Calculated properties

When trigonal GaAlP2 [P3m1] (in the unit cell of GaAlAs2) is calculated with SevenNet-l3i5+D3(BJ) (machine-learned potential), the elastic stiffness constant C44 is 34.79 GPa, the Poisson's ratio from the Hill-averaged bulk and shear moduli is 0.154, the longitudinal acoustic velocity (polycrystalline average) is 5.857 km/s, the polycrystalline transverse sound velocity is 3.747 km/s and the elastic-constant Debye temperature T_D is 431.8 K.
When cubic Al2PAs [P213] is calculated with PBE, the elastic stiffness constant C44 is 47.35 GPa, the Poisson's ratio from the Hill-averaged bulk and shear moduli is 0.235, the H_V (empirical estimate) is 6.963 GPa, the longitudinal acoustic velocity (polycrystalline average) is 6.382 km/s, the polycrystalline transverse sound velocity is 3.756 km/s and the elastic-constant Debye temperature T_D is 454.3 K.